First-principles data

Q: What does DFT-PBE give for cristobalite-type boron orthophosphate (under uniaxial strain of -1.5% in the [110] direction, other dimensions fixed)?
A: The energy relative to the unstrained structure is 1.201 meV per atom and the longitudinal stress in uniaxial tension (+) or compression (−) is -1.694 GPa.

Q: What does DFT-r2SCAN give for ScAlIn2O6 (No. 146) (+2.4% equibiaxial strain in (10-10), other strain components zero)?
A: The energy relative to the unstrained structure is 15.27 meV per atom and the mean in-plane stress σ∥ (positive = tensile) is 9.092 GPa.

Q: What does DFT-PBEsol give for ScHfFe4 (No. 216) ((110)-plane biaxial strain: -1.5%) (remark: doubtful)?
A: The energy relative to the unstrained structure is 6.177 meV per atom.

Task: estimate the CHGNet 0.3.0 (machine-learned potential) result for InY2AlN4 (P3m1) (+1% biaxial strain in the (0001) plane, other dimensions held).
Answer: energy relative to the unstrained structure 2.135 meV per atom and mean in-plane stress σ∥ (positive = tensile) 2.169 GPa

Q: What does PET-OMat-S (machine-learned potential) give for copper(II) oxide (No. 131) (-2% [100] uniaxial strain)?
A: The energy relative to the unstrained structure is 2.108 meV per atom and the longitudinal stress in uniaxial tension (+) or compression (−) is -3.120 GPa.

Q: What does PET-OMAD-S (machine-learned potential) give for TiNbAlC (P-6m2) (+1.6% biaxial strain in the (0001) plane, other dimensions held)?
A: The energy relative to the unstrained structure is 7.544 meV per atom and the mean in-plane stress σ∥ (positive = tensile) is 5.204 GPa.

Task: estimate the SevenNet-l3i5 (machine-learned potential) result for HfWMo2N4 (No. 12) ((001)-plane biaxial strain: +2%).
Answer: energy relative to the unstrained structure 9.710 meV per atom and mean in-plane stress σ∥ (positive = tensile) 6.869 GPa

Task: estimate the MS2 result for antifluorite lithium sulphide (No. 225) ((001)-plane biaxial strain: -1%).
Answer: energy relative to the unstrained structure 1.288 meV per atom and mean in-plane stress σ∥ (positive = tensile) -1.058 GPa

Task: estimate the PET-OMat-S (machine-learned potential) result for Zr3PtS8 (No. 166) ((11-20)-plane biaxial strain: -1%).
Answer: energy relative to the unstrained structure 1.123 meV per atom and mean in-plane stress σ∥ (positive = tensile) -0.830 GPa

Q: What does bond-order (force field) give for wurtzite gallium(III) arsenide (-1.5% [11-20] uniaxial strain)?
A: The energy relative to the unstrained structure is 1.743 meV per atom and the longitudinal stress in uniaxial tension (+) or compression (−) is -1.633 GPa.

Q: What does PET-OMat-S (machine-learned potential) give for NiCu3Al4 (No. 47) (+2.4% [100] uniaxial strain)?
A: The energy relative to the unstrained structure is 0.471 meV per atom and the longitudinal stress in uniaxial tension (+) or compression (−) is 0.470 GPa.

Task: estimate the PET-OMat-S (machine-learned potential) result for Fe2CoNi (P-6m2) (+2% biaxial strain in the (11-20) plane) (remark: doubtful).
Answer: energy relative to the unstrained structure 6.814 meV per atom and mean in-plane stress σ∥ (positive = tensile) 3.172 GPa